Calculated properties

| Crystal | Space group | Functional | Result |
|---|---|---|---|
| HfTiZr2S6Se2 | Cm | MACE-MPA-0+D3(BJ) (machine-learned potential) | G_VRH 24.25 GPa; Young's modulus (Voigt–Reuss–Hill average) 60.50 GPa; maximum phonon frequency at Γ (simulation cell) 324.4 cm-1; ν (Hill average) 0.247 |
| Ti₂NbSi₂ | P4/mbm | PET-OMat-S (machine-learned potential) | G_VRH 96.81 GPa; Young's modulus (Voigt–Reuss–Hill average) 240.4 GPa; single-crystal elastic constant C11 309.3 GPa; single-crystal elastic constant C12 102.6 GPa; single-crystal elastic constant C13 96.08 GPa; single-crystal elastic constant C33 212.1 GPa |
| ZnHg₃Se₄ | I-42m | PET-MAD-S 1.6+D3(BJ) (machine-learned potential) | G_VRH 15.89 GPa; Young's modulus (Voigt–Reuss–Hill average) 43.32 GPa; single-crystal elastic constant C11 64.60 GPa; single-crystal elastic constant C12 46.71 GPa; single-crystal elastic constant C13 46.60 GPa; single-crystal elastic constant C33 64.25 GPa |
| Y₂ScGaN₄ | R3m | PET-OMAD-S+D3(BJ) (machine-learned potential) | G_VRH 88.82 GPa; Young's modulus (Voigt–Reuss–Hill average) 230.2 GPa; single-crystal elastic constant C11 331.1 GPa; single-crystal elastic constant C12 136.9 GPa; single-crystal elastic constant C13 99.89 GPa; single-crystal elastic constant C33 356.1 GPa |
| Cd₄S₂SeTe | P-4m2 | Stillinger-Weber (force field) | G_VRH 30.52 GPa; Young's modulus (Voigt–Reuss–Hill average) 76.85 GPa; single-crystal elastic constant C11 91.83 GPa; single-crystal elastic constant C12 27.67 GPa; single-crystal elastic constant C13 37.74 GPa; single-crystal elastic constant C33 88.56 GPa |
| Sn5C2Ge3 | Cm | PET-OMat-S (machine-learned potential) | G_VRH 36.47 GPa; Young's modulus (Voigt–Reuss–Hill average) 91.39 GPa; ν (Hill average) 0.253; Vickers hardness predicted by an empirical model 5.507 GPa; longitudinal wave speed cL in a polycrystal 4.341 km s⁻¹; vt (polycrystal) 2.497 km s⁻¹ |
| RuCoGa₂ | P4/mmm | PET-OMat-S (machine-learned potential) | G_VRH 85.36 GPa; Young's modulus (Voigt–Reuss–Hill average) 221.5 GPa; single-crystal elastic constant C11 295.9 GPa; single-crystal elastic constant C12 110.9 GPa; single-crystal elastic constant C13 137.9 GPa; single-crystal elastic constant C33 275.9 GPa |
| PbGe₄ | R3m | PET-OMat-S (machine-learned potential) | G_VRH 24.66 GPa; Young's modulus (Voigt–Reuss–Hill average) 62.65 GPa; single-crystal elastic constant C11 79.61 GPa; single-crystal elastic constant C12 26.45 GPa; single-crystal elastic constant C13 26.89 GPa; single-crystal elastic constant C33 89.49 GPa |
| Li₆PO₅I | F-43m | SevenNet-l3i5 (machine-learned potential) | G_VRH 32.37 GPa; Young's modulus (Voigt–Reuss–Hill average) 81.31 GPa; single-crystal elastic constant C11 96.46 GPa; single-crystal elastic constant C12 34.99 GPa; single-crystal elastic constant C44 33.51 GPa; ν (Hill average) 0.256 |
| rock-salt SrSe | Fm-3m | DFT-PBEsol | G_VRH 29.24 GPa; Young's modulus (Voigt–Reuss–Hill average) 72.25 GPa; single-crystal elastic constant C11 106.8 GPa; single-crystal elastic constant C12 14.84 GPa; single-crystal elastic constant C44 21.43 GPa; maximum phonon frequency at Γ (simulation cell) 148.8 cm-1 |
| LaMnCo₂ | R-3m | SevenNet-0 (machine-learned potential) | G_VRH 24.51 GPa; Young's modulus (Voigt–Reuss–Hill average) 67.55 GPa; single-crystal elastic constant C11 158.1 GPa; single-crystal elastic constant C12 80.35 GPa; single-crystal elastic constant C13 68.68 GPa; single-crystal elastic constant C33 103.2 GPa |
| BaCuYSe₃ | P2₁/m | DFT-PBEsol | G_VRH 28.28 GPa; Young's modulus (Voigt–Reuss–Hill average) 71.22 GPa; ν (Hill average) 0.259; longitudinal wave speed cL in a polycrystal 3.938 km s⁻¹; vt (polycrystal) 2.245 km s⁻¹ |
| Cd₅HgTe₆ | P31m | PET-OMat-S (machine-learned potential) | G_VRH 12.91 GPa; Young's modulus (Voigt–Reuss–Hill average) 34.16 GPa; single-crystal elastic constant C11 50.90 GPa; single-crystal elastic constant C12 26.63 GPa; single-crystal elastic constant C13 18.88 GPa; single-crystal elastic constant C33 58.62 GPa |
| Ti₃Mo₂Ni | P4/mmm | PET-OMat-S (machine-learned potential) | G_VRH 21.36 GPa; Young's modulus (Voigt–Reuss–Hill average) 61.33 GPa; single-crystal elastic constant C11 214.0 GPa; single-crystal elastic constant C12 149.1 GPa; single-crystal elastic constant C13 116.7 GPa; single-crystal elastic constant C33 234.6 GPa |
| Sn₁₃C | I-4m2 | PET-OMat-S (machine-learned potential) | G_VRH 19.44 GPa; Young's modulus (Voigt–Reuss–Hill average) 50.11 GPa; single-crystal elastic constant C11 66.14 GPa; single-crystal elastic constant C12 21.94 GPa; single-crystal elastic constant C13 30.85 GPa; single-crystal elastic constant C33 55.74 GPa |
| CaNi2P4 | I4/mmm | SevenNet-0 (machine-learned potential) | G_VRH 16.48 GPa; Young's modulus (Voigt–Reuss–Hill average) 47.04 GPa; single-crystal elastic constant C11 142.0 GPa; single-crystal elastic constant C12 103.8 GPa; single-crystal elastic constant C13 88.21 GPa; single-crystal elastic constant C33 132.9 GPa |
| RbTe | Pbam | DFT-r2SCAN | G_VRH 8.93 GPa; Young's modulus (Voigt–Reuss–Hill average) 22.22 GPa; ν (Hill average) 0.244; longitudinal wave speed cL in a polycrystal 2.452 km s⁻¹; vt (polycrystal) 1.427 km s⁻¹ |
| CuPt₃Cd₈ | Pm-3m | PET-OMAD-S (machine-learned potential) | G_VRH 11.68 GPa; Young's modulus (Voigt–Reuss–Hill average) 33.56 GPa; maximum phonon frequency at Γ (simulation cell) 168.7 cm-1; mixing enthalpy with respect to Fm-3m PtCd₂ and Fm-3m CuCd₂ 2.102 meV/atom; ν (Hill average) 0.436; longitudinal wave speed cL in a polycrystal 3.172 km s⁻¹ |
| Co₂AlGa₂ | P-3m1 | PET-OMat-S (machine-learned potential) | G_VRH 66.74 GPa; Young's modulus (Voigt–Reuss–Hill average) 171.4 GPa; single-crystal elastic constant C11 220.9 GPa; single-crystal elastic constant C12 91.05 GPa; single-crystal elastic constant C13 72.33 GPa; single-crystal elastic constant C33 281.4 GPa |
| CsRb₃Pt₂H₄ | Amm2 | HISS | G_VRH 7.91 GPa; Young's modulus (Voigt–Reuss–Hill average) 20.45 GPa; maximum phonon frequency at Γ (simulation cell) 2002 cm-1; ν (Hill average) 0.292; longitudinal wave speed cL in a polycrystal 2.242 km s⁻¹; vt (polycrystal) 1.216 km s⁻¹ |
| La₂RhAu | R3m | PET-MAD-S 1.6 (machine-learned potential) | G_VRH 13.43 GPa; Young's modulus (Voigt–Reuss–Hill average) 37.51 GPa; single-crystal elastic constant C11 71.89 GPa; single-crystal elastic constant C12 55.96 GPa; single-crystal elastic constant C13 49.46 GPa; single-crystal elastic constant C33 89.18 GPa |
| Sc₅InYN₇ | R3m | DFT-PBEsol | G_VRH 138.0 GPa; Young's modulus (Voigt–Reuss–Hill average) 336.6 GPa; single-crystal elastic constant C11 398.3 GPa; single-crystal elastic constant C12 106.5 GPa; single-crystal elastic constant C13 98.60 GPa |
| Mg₄GeSiO₈ | P3m1 | PET-OMAD-S+D3(BJ) (machine-learned potential) | G_VRH 70.28 GPa; Young's modulus (Voigt–Reuss–Hill average) 177.5 GPa; single-crystal elastic constant C11 186.1 GPa; single-crystal elastic constant C12 82.13 GPa; single-crystal elastic constant C13 67.49 GPa; single-crystal elastic constant C33 345.2 GPa |
| Ti₄Co₇Ni | P2/m | PET-OMat-S (machine-learned potential) | G_VRH 91.99 GPa; Young's modulus (Voigt–Reuss–Hill average) 234.2 GPa; maximum phonon frequency at Γ (simulation cell) 373.3 cm-1; ν (Hill average) 0.273; longitudinal wave speed cL in a polycrystal 6.277 km s⁻¹; vt (polycrystal) 3.509 km s⁻¹ |